First-principles data

Within PET-MAD-S 1.6 (machine-learned potential), Ca2In7La4SnSr2 [Cm] (closely spaced dopants) is found to have a pair binding energy (negative = bound) of 0.060 eV.

FeLaO6SnSr [Pc] was studied in WC (remark: not the ground state), where its maximum site-projected spin moment equals 4.015 μB.

Within r2SCAN+rVV10+SOC, the (110) surface of Zr5Zn intermetallic [P4/mmm] (film thickness 4.5 Å) is found to have a density of electronic states g(E) within roughly 0.2 eV on either side of the Fermi level of 1.183 states/eV per atom.

A neutral Cu-site vacancy (VCu) (site 1 of 2) in MgCu2 intermetallic [P6_3/mmc] (supercell of 36 atoms) was studied in HSEsol, where its density of electronic states g(E) within roughly 0.4 eV on either side of the Fermi level equals 0.301 states/eV per atom.